crystal	symmetry	system	functional	remark	result
tetragonal strontium titanium oxide	-	Hg at the Ti position, charge -1, spin 1/2, about C1 symmetry, nucleus: Ti with 6 O at 1.86 to 2.03 Å, 3.95 Å from the atom with the most spin	r2SCAN on HSE06 geometries	this charge is never the stable one; some of the distortion may be the host's own	⁴⁷Ti quadrupolar coupling constant -17.0 MHz; spin density integrated over the atom's Voronoi cell 0.015 electrons
rutile titania	P4₂/mnm, #136	Os at the Ti position, charge +3, spin 1/2, about D2h symmetry, nucleus: Ti with 6 O at 1.85 to 2.07 Å, 3.07 Å from the atom with the most spin, mean of 2 alike	HSE06	not checked against measurements; the sign means little, as η is near 1	⁴⁷Ti quadrupolar coupling constant 12.1 MHz; quadrupole asymmetry parameter 0.93